Computed values

At the r2SCAN+rVV10 level, the reaction Mo(C6H6)2 → Mo(C6H6)* + C6H6 on OH-terminated amorphous SiO2 (4.1 OH nm⁻²) (1.45 nm² periodic slab model) (remark: one patch of a glass that a learned potential made; the slab has a lower form) shows a dTS(Mo–O) of the bond formed in the reaction of 2.66 Å, a Mo-C interatomic distance at the TS geometry (min. of 6 bonds broken in the reaction) of 2.25 Å, a longest of the 6 scissile Mo–C bond lengths in the TS geometry of 3.00 Å and a lower limit on the imaginary-mode wavenumber at the TS of 103 cm-1.